DFT results

Formula, Space group, Case, Functional, Remark, Result
Mg₄SeTe₃, P3m1, +0.5% biaxial strain in the (0001) plane, PBE, -, strain energy per atom 0.297 meV atom⁻¹; mean in-plane stress σ∥ (positive = tensile) 0.306 GPa
NaSbO₂, P4mm, +1% biaxial strain in the (110) plane, PBEsol, -, strain energy per atom 0.936 meV atom⁻¹; mean in-plane stress σ∥ (positive = tensile) 1.225 GPa
WMoS₄, -, "sheet, -1.5% biaxial strain in its plane", GFN1-xTB (tight binding), -, strain energy per atom 5.342 meV atom⁻¹; mean normal membrane stress (tension positive) -1.951 N/m
CdHg₂Zn₂S₅, Imm2, +0.75% biaxial strain in the (010) plane, Stillinger-Weber (force field), -, strain energy per atom 0.958 meV atom⁻¹; mean in-plane stress σ∥ (positive = tensile) 0.901 GPa
hexagonal La₂O₂S, P3̄m1, -2.4% uniaxial strain along [0001], MACE-MPA-0 (machine-learned potential), -, "strain energy per atom 4.386 meV atom⁻¹; σ (uniaxial, tension positive) -2.870 GPa"
Mg2SnSiO6, R3, +1.5% uniaxial strain along [0001], rigid-ion Morse (force field), -, "strain energy per atom 1.636 meV atom⁻¹; σ (uniaxial, tension positive) 3.349 GPa"
ZnBi₂O₆, P4₂/mnm, "+3% biaxial strain in the (001) plane, other dimensions held", PBE, -, strain energy per atom 15.48 meV atom⁻¹; mean in-plane stress σ∥ (positive = tensile) 6.013 GPa
CuPt-ordered InGaP2, R3m, "+1.5% uniaxial strain along [0001], other dimensions held", GFN1-xTB (tight binding), -, "strain energy per atom 2.253 meV atom⁻¹; σ (uniaxial, tension positive) 1.972 GPa"
YInGa₂O₆, P3̄m1, "+3% biaxial strain in the (0001) plane, other dimensions held", PET-OMAD-S (machine-learned potential), -, strain energy per atom 23.68 meV atom⁻¹; mean in-plane stress σ∥ (positive = tensile) 9.888 GPa
Zn₅Se₂Te₃, I4̄m2, -3% uniaxial strain along [001], PET-OMat-S+D3(BJ) (machine-learned potential), -, "strain energy per atom 2.810 meV atom⁻¹; σ (uniaxial, tension positive) -1.119 GPa"
kieserite-type MgH₂SeO₅, -, -3% uniaxial strain along [010], PET-OMat-S (machine-learned potential), -, "strain energy per atom 1.817 meV atom⁻¹; σ (uniaxial, tension positive) -1.701 GPa"
wurtzite InN, -, -0.75% biaxial strain in the (11-20) plane, PW91, -, strain energy per atom 1.198 meV atom⁻¹; mean in-plane stress σ∥ (positive = tensile) -1.544 GPa
Cd₄S₃Se, P4̄3m, "+2% uniaxial strain along [110], other dimensions held", PET-OMAD-S (machine-learned potential), -, "strain energy per atom 2.657 meV atom⁻¹; σ (uniaxial, tension positive) 1.651 GPa"
CoNiCu, I4mm, "+2% biaxial strain in the (100) plane, other dimensions held", EAM (force field), -, strain energy per atom 9.407 meV atom⁻¹; mean in-plane stress σ∥ (positive = tensile) 6.163 GPa
Ga3Al3As2Sb4, Cm, "-2.4% biaxial strain in the (100) plane, other dimensions held", PET-OMat-S (machine-learned potential), -, strain energy per atom 13.15 meV atom⁻¹; mean in-plane stress σ∥ (positive = tensile) -3.352 GPa
TaNbRu2, P4/mmm, "+2.25% biaxial strain in the (001) plane, other dimensions held", PET-OMAD-S (machine-learned potential), -, strain energy per atom 24.52 meV atom⁻¹; mean in-plane stress σ∥ (positive = tensile) 10.74 GPa
Hf₃GeO₈, P4̄3m, +2% biaxial strain in the (111) plane, SevenNet-l3i5 (machine-learned potential), -, strain energy per atom 8.017 meV atom⁻¹; mean in-plane stress σ∥ (positive = tensile) 5.741 GPa
CoPtGeSi, Pm, "+1.5% biaxial strain in the (001) plane, other dimensions held", PET-OMat-S (machine-learned potential), -, strain energy per atom 7.449 meV atom⁻¹; mean in-plane stress σ∥ (positive = tensile) 5.373 GPa
SnC₂O₆, C2, +2.25% shear strain between [001] and [010], CHGNet 0.3.0 (machine-learned potential), -, strain energy per atom 0.605 meV atom⁻¹; shearing stress 0.835 GPa
Cd3HgS3Se, Pm, "+3% uniaxial strain along [001], other dimensions held", SevenNet-l3i5 (machine-learned potential), -, "strain energy per atom 5.411 meV atom⁻¹; σ (uniaxial, tension positive) 2.090 GPa"
Ga₃P₂As, P3m1, +1.5% uniaxial strain along [0001], LDA, -, "strain energy per atom 2.240 meV atom⁻¹; σ (uniaxial, tension positive) 2.349 GPa"
Au₂CuInSn, P3m1, "-4.5% biaxial strain in the (11-20) plane, other dimensions held", CHGNet 0.3.0 (machine-learned potential), -, strain energy per atom 33.00 meV atom⁻¹; mean in-plane stress σ∥ (positive = tensile) -7.315 GPa
CuAu-ordered GaAlN2, P-4m2, "+3% biaxial strain in the (110) plane, other dimensions held", PBE+D3(BJ), -, strain energy per atom 25.60 meV atom⁻¹; mean in-plane stress σ∥ (positive = tensile) 11.51 GPa
Ta2VN3, P-6, +0.8% uniaxial strain along [1-100], PBEsol, -, "strain energy per atom 0.869 meV atom⁻¹; σ (uniaxial, tension positive) 3.277 GPa"
Sn3Ge3Si6N16, P1, "-2.25% biaxial strain in the (010) plane, other dimensions held", PBEsol, -, strain energy per atom 19.18 meV atom⁻¹; mean in-plane stress σ∥ (positive = tensile) -10.73 GPa
Ba₂PCl, R3̄m, +1.6% uniaxial strain along [11-20], PET-OMat-S (machine-learned potential), -, "strain energy per atom 1.258 meV atom⁻¹; σ (uniaxial, tension positive) 0.690 GPa"
In₄Al₂B₂Sb₃As₅, Amm2, +1.12% shear strain between [100] and [010], MACE-MPA-0 (machine-learned potential), -, strain energy per atom 0.138 meV atom⁻¹; shearing stress 0.152 GPa
KScCd₂F₈, Cm, -0.75% uniaxial strain along [010], MACE-MPA-0 (machine-learned potential), -, "strain energy per atom 0.243 meV atom⁻¹; σ (uniaxial, tension positive) -0.544 GPa"
Mg₁₄AlGa, Amm2, +3% shear strain between [100] and [001], CHGNet 0.3.0 (machine-learned potential), -, strain energy per atom 0.544 meV atom⁻¹; shearing stress 0.262 GPa
fluorite-type PtAl₂, Fm3̄m, -1% biaxial strain in the (001) plane, MEAM (force field), -, strain energy per atom -11.16 meV atom⁻¹; mean in-plane stress σ∥ (positive = tensile) 9.217 GPa
HfSSe, C2/m, +1.2% shear strain between [010] and [100], PET-OMat-S+D3(BJ) (machine-learned potential), -, strain energy per atom 0.205 meV atom⁻¹; shearing stress 0.225 GPa
Mn2OS, P21/m, -0.8% biaxial strain in the (100) plane, SevenNet-l3i5 (machine-learned potential), doubtful: it relaxed to a cell whose proportions differ from the given one's by over 8%, strain energy per atom 1.178 meV atom⁻¹; mean in-plane stress σ∥ (positive = tensile) -1.517 GPa